DFT results

1. WS₂, free-standing 2D crystal, bilayer, 180° twist, S on top of S: r²SCAN+rVV10 calculated band gap 1.74 eV
2. Zr3O [P6322]: revPBE calculated band gap 0.00 eV
3. ordered W₀.₅Mo₀.₅STe [P3m1]: DFT-PBEsol calculated band gap 0.38 eV
4. LaHO2 [P21/m]: mBJ calculated band gap 4.98 eV